Within HSE06, Mg-W co-doped wurtzite GaN with 37.5% Mg and 12.5% W on the cation sites (zero stress, one Ga<sub>24</sub>Mg<sub>18</sub>W<sub>6</sub>N<sub>48</sub> special quasirandom structure (SQS)) (remark: this method missed its lab check) is found to have a calculated energy gap (counting any defect levels) of 1.17 eV.
Sr-doped polar orthorhombic HfO<sub>2</sub> (Pca2₁) with Sr on 3.12% of cation sites and charge-compensating vacancies on 1.56% of O sites (Hf<sub>31</sub>SrO<sub>63</sub> SQS (one configuration), (111) film strained biaxially by +1%, collective polarization reversal, anions crossing the cation planes, Pbcm-mediated) was studied in HSE06 on r2SCAN+rVV10 geometries, where its calculated energy gap (at the transition state) equals 5.05 eV.
AlN:Ca,Hf (25 and 25 cat%, respectively), layered hexagonal structure with the layers fixed flat (zero stress, one Al<sub>24</sub>Ca<sub>12</sub>Hf<sub>12</sub>N<sub>48</sub> special quasirandom structure (SQS)) was studied in PBEsol (remark: the same calculation in HSE06 missed its lab check), where its calculated energy gap (counting any defect levels) equals 1.00 eV.
Mg-Hf co-doped wurtzite GaN with 8.33% Mg and 8.33% Hf on the cation sites (zero stress, one Ga<sub>40</sub>Mg<sub>4</sub>Hf<sub>4</sub>N<sub>48</sub> special quasirandom structure (SQS)) was studied in HSE06 on r2SCAN+rVV10 geometries (remark: this method missed its lab check), where its calculated energy gap (counting any defect levels) equals 3.11 eV.
Within DD-PBE0 on r2SCAN+rVV10 geometries, CaZrO<sub>3</sub> in its perovskite form ((111) epitaxial film at a biaxial misfit strain of -2%, P21/c phase) (remark: not checked against measurements) is found to have a calculated energy gap of 6.04 eV.
Ruddlesden-Popper Ba3Hf2O7 ((001) film at +2% biaxial strain, space group I4/mmm) was studied in r2SCAN+rVV10 (remark: not checked against measurements; functionals give different space groups), where its calculated energy gap equals 3.97 eV.
Within HSE06, Si-doped monoclinic ZrO<sub>2</sub> (P21/c) with 6.25% of cation sites doped and uncompensated O vacancies on 1.56% of O sites (zero stress, one Zr<sub>30</sub>Si<sub>2</sub>O<sub>63</sub> special quasirandom structure (SQS)) (remark: not checked against measurements) is found to have a calculated energy gap (counting any defect levels) of 3.38 eV.
Within HSE06 on r2SCAN+rVV10 geometries, antipolar Pbca-Hf<sub>0.5</sub>Zr<sub>0.5</sub>O<sub>2</sub> with 3.12% of the host cations replaced by calcium and 1.56% of the oxygen sites left vacant to compensate (zero stress, one Zr<sub>16</sub>Hf<sub>15</sub>CaO<sub>63</sub> special quasirandom structure (SQS)) (remark: not checked against measurements) is found to have a calculated energy gap (counting any defect levels) of 5.43 eV.
Within HSE06 on r2SCAN+rVV10 geometries, Zn-Si codoped zincblende Al<sub>0.75</sub>Sc<sub>0.25</sub>N with 2.08% and 2.08% of the cations replaced, respectively (zero stress, one Al<sub>34</sub>Sc<sub>12</sub>SiZnN<sub>48</sub> special quasirandom structure (SQS)) (remark: this method missed its lab check) is found to have a calculated energy gap (counting any defect levels) of 3.61 eV.
Within HSE06 on r2SCAN+rVV10 geometries, GaN in the flat-layer P6_3/mmc-type hexagonal structure (planarity imposed), 16.7% of cation sites occupied by Y (zero stress, one Ga<sub>40</sub>Y<sub>8</sub>N<sub>48</sub> special quasirandom structure (SQS)) (remark: this method missed its lab check) is found to have a calculated energy gap (counting any defect levels) of 2.36 eV.
Within HSE06 on r2SCAN+rVV10 geometries, layered h-AlN (constrained flat) with 18.8 cat.% Ca and charge-compensating nitrogen vacancies (6.25% of N sites) (zero stress, one Al<sub>39</sub>Ca<sub>9</sub>N<sub>45</sub> special quasirandom structure (SQS)) (remark: this method missed its lab check) is found to have a calculated energy gap (counting any defect levels) of 1.63 eV.
Within LDA, Cr-doped polar orthorhombic ZrO<sub>2</sub> (Pca2₁) with Cr on 12.5% of cation sites and charge-compensating vacancies on 3.12% of O sites (zero stress, one Zr<sub>28</sub>Cr<sub>4</sub>O<sub>62</sub> special quasirandom structure (SQS)) (remark: not checked against measurements) is found to have a calculated energy gap (counting any defect levels) of 0.86 eV.
monoclinic (P21/c) ZrO2 with Ca on 3.12% of the cation sites and compensating vacancies on 1.56% of the O sites (clamped to the polar phase's (001) plane at -3% biaxial strain, in its own lowest orientation, one quasi-random Zr31CaO63 cell) was studied in r2SCAN (remark: not checked against measurements), where its calculated energy gap (counting any defect levels) equals 4.19 eV.
Within r2SCAN+rVV10, layered hexagonal (held flat) ZnO with uncompensated vacancies on 6.25% of the O sites (stress-free, Zn48O45 cell) (remark: the same calculation in HSE06 missed its lab check) is found to have a calculated energy gap (counting any defect levels) of 1.77 eV.
antipolar orthorhombic Pbca HfO<sub>2</sub> with a titanium cation fraction of 9.38% (zero stress, one Hf<sub>29</sub>Ti<sub>3</sub>O<sub>64</sub> special quasirandom structure (SQS)) was studied in r2SCAN+rVV10 (remark: not checked against measurements), where its calculated energy gap (counting any defect levels) equals 3.38 eV.
wurtzite-structure AlN with 50% of its cation sites occupied by Lu (no applied stress, one quasirandom Al<sub>24</sub>Lu<sub>24</sub>N<sub>48</sub> supercell, lowest-energy route found for polarity inversion of 48 f.u., path unconstrained) was studied in HSE06 on r2SCAN+rVV10 geometries, where its calculated energy gap (at the transition state) equals 3.04 eV.